Simulation summary

With hybrid DFT (HSE06), we obtain for interstitial Fe in monoclinic HfO2 [P21/c] (net spin 4 μB at charge +2 and 3 μB at charge +1) (remark: such energies were too low in their lab check) a vertical PL energy, conduction band electron captured by the defect at q = +2 of 1.33 eV and a vertical photoionization energy for electron emission from charge state +1 of 3.20 eV.
With DD-r2SCAN, we obtain for a defect pair of an O self-interstitial and H in an interstitial position in β-gallium sesquioxide (M_tot = 1 μ_B at q = 0, M_tot = 0 μ_B at q = -1, metastable state at q = -1) (remark: one charge is never the lowest (negative U); such values missed their lab check) a vertical PL energy, conduction band electron captured by the defect at q = 0 of 0.13 eV and a vertical photoionization energy for electron emission from charge state -1 of 4.23 eV.
With hybrid DFT (HSE06), we obtain for Ge substituting for Y in cubic yttrium sesquioxide [Ia-3] (Y site, CN = 6 (O), d_avg = 2.28 Å, M = 1 μB (q = -2), 0 μB (q = -3)) (remark: the host also self-traps holes; such energies were too low in their lab check) a vertical luminescence energy for valence-band hole capture, initial defect charge -3 of 4.36 eV.
Calculations on Cl on C's site in C [Fd-3m] (net spin 1 μB at charge +2 and 2 μB at charge +1) with HISS (remark: the spin is unsure; such values missed their lab check) yield a vertical PL energy, conduction band electron captured by the defect at q = +2 of 3.63 eV, a vertical photoionization energy for electron emission from charge state +1 of 5.18 eV, a vertical luminescence energy for valence-band hole capture, initial defect charge +1 of 0.84 eV and a vertical photoionization energy for hole emission from charge state +2 of 2.39 eV.
With hybrid DFT (HSE06), we obtain for Al substituting for Hf in ordered Hf0.5Zr0.5O2 [Pc] (spin state with total moment 2 μB for defect charge +1 and 1 μB for defect charge 0) (remark: the same atoms are lower as another defect; such energies were too low in their lab check) a vertical PL energy, conduction band electron captured by the defect at q = +1 of 3.56 eV.
With hybrid DFT (HSE06), we obtain for a defect pair of Ni in an interstitial position and a substitutional Al atom in diamond cubic elemental silicon [Fd-3m] (spin state with total moment 1 μB for defect charge 0 and 0 μB for defect charge -1) (remark: such energies were too low in their lab check) a vertical PL energy, conduction band electron captured by the defect at q = 0 of 0.31 eV, a vertical photoionization energy for electron emission from charge state -1 of 0.55 eV, a vertical luminescence energy for valence-band hole capture, initial defect charge -1 of 0.59 eV and a vertical photoionization energy for hole emission from charge state 0 of 0.83 eV.
With DD-r2SCAN, we obtain for Pt substituting for In in zincblende indium monophosphide (spin state with total moment 3 μB for defect charge 0 and 2 μB for defect charge -1) (remark: the spin is unsure; such values missed their lab check) a vertical PL energy, conduction band electron captured by the defect at q = 0 of 0.43 eV, a vertical photoionization energy for electron emission from charge state -1 of 0.82 eV, a vertical luminescence energy for valence-band hole capture, initial defect charge -1 of 0.66 eV and a vertical photoionization energy for hole emission from charge state 0 of 1.05 eV.
Calculations on Ti in an interstitial position in cubic gallium monoarsenide (spin state with total moment 2 μB for defect charge +2 and 3 μB for defect charge +1) with DFT (r2SCAN) (remark: such energies were too low in their lab check) yield a vertical PL energy, conduction band electron captured by the defect at q = +2 of 0.54 eV, a vertical photoionization energy for electron emission from charge state +1 of 0.75 eV, a vertical luminescence energy for valence-band hole capture, initial defect charge +1 of 0.20 eV and a vertical photoionization energy for hole emission from charge state +2 of 0.42 eV.
Calculations on Hf on Al's site next to a vacancy of N in wurtzite AlN [P63mc] (net spin 0 μB at charge +2 and 1 μB at charge +1) with HISS (remark: the pair isn't bound at some charges; such values missed their lab check) yield a vertical PL energy, conduction band electron captured by the defect at q = +2 of 2.51 eV, a vertical photoionization energy for electron emission from charge state +1 of 4.07 eV, a vertical luminescence energy for valence-band hole capture, initial defect charge +1 of 2.54 eV and a vertical photoionization energy for hole emission from charge state +2 of 4.11 eV.
Calculations on Sb on Si's site in Si2N2O [Cmc21] (net spin 0 μB at charge +1 and 1 μB at charge 0) with HISS (remark: such values missed their lab check) yield a vertical PL energy, conduction band electron captured by the defect at q = +1 of 1.68 eV, a vertical photoionization energy for electron emission from charge state 0 of 5.57 eV, a vertical luminescence energy for valence-band hole capture, initial defect charge 0 of 1.86 eV and a vertical photoionization energy for hole emission from charge state +1 of 5.75 eV.
With DD-r2SCAN, we obtain for a defect pair of H in an interstitial position and a vacancy on the In sublattice in indium gallium zinc oxide (InGaZnO4) [P2/m] (with an ordered cation distribution, In sublattice site surrounded by 6 O at 2.19 Å on average, net spin moment 2 μB when the charge is +2 and 1 μB when it is +1) (remark: the same atoms are lower as another defect; such values missed their lab check) a vertical PL energy, conduction band electron captured by the defect at q = +2 of 0.62 eV and a vertical photoionization energy for hole emission from charge state +2 of 3.46 eV.
With hybrid DFT (HSE06), we obtain for Mg on Al's site next to interstitial H in α-Al2O3 [R-3c] (net spin 2 μB at charge +2 and 1 μB at charge +1) (remark: it has rearranged away from the named sites; one charge is never the lowest (negative U); such energies were too low in their lab check) a vertical PL energy, conduction band electron captured by the defect at q = +2 of 6.36 eV and a vertical photoionization energy for hole emission from charge state +2 of 1.76 eV.
Calculations on C on Si's site next to a vacancy of N in beta-Si3N4 [P63/m] (on the N site with 3 Si neighbours at a mean 1.74 Å, net spin 1 μB at charge 0 and 0 μB at charge -1, in a metastable form at charge 0) with hybrid DFT (HSE06) (remark: such energies were too low in their lab check) yield a vertical PL energy, conduction band electron captured by the defect at q = 0 of 1.22 eV, a vertical photoionization energy for electron emission from charge state -1 of 3.38 eV, a vertical luminescence energy for valence-band hole capture, initial defect charge -1 of 2.39 eV and a vertical photoionization energy for hole emission from charge state 0 of 4.54 eV.
With hybrid DFT (HSE06), we obtain for Cr on Al's site in zinc-blende AlAs [F-43m] (net spin 2 μB at charge +1 and 3 μB at charge 0) (remark: may be a broken-symmetry spin state; such energies were too low in their lab check) a vertical PL energy, conduction band electron captured by the defect at q = +1 of 1.55 eV, a vertical photoionization energy for electron emission from charge state 0 of 1.93 eV, a vertical luminescence energy for valence-band hole capture, initial defect charge 0 of 0.15 eV and a vertical photoionization energy for hole emission from charge state +1 of 0.53 eV.
Calculations on Pt substituting for Si in 3C-carborundum [F-43m] (spin state with total moment 2 μB for defect charge 0 and 3 μB for defect charge -1) with DFT (r2SCAN) (remark: the spin is unsure; such energies were too low in their lab check) yield a vertical PL energy, conduction band electron captured by the defect at q = 0 of 0.05 eV, a vertical photoionization energy for electron emission from charge state -1 of 0.57 eV, a vertical luminescence energy for valence-band hole capture, initial defect charge -1 of 1.15 eV and a vertical photoionization energy for hole emission from charge state 0 of 1.67 eV.
Calculations on Ag on Si's site in zinc-blende SiGe [F-43m] (an ordered alloy, net spin 1 μB at charge 0 and 2 μB at charge -1) with HISS (remark: the spin is unsure; such values missed their lab check) yield a vertical PL energy, conduction band electron captured by the defect at q = 0 of 0.59 eV, a vertical photoionization energy for electron emission from charge state -1 of 0.82 eV, a vertical luminescence energy for valence-band hole capture, initial defect charge -1 of 0.53 eV and a vertical photoionization energy for hole emission from charge state 0 of 0.76 eV.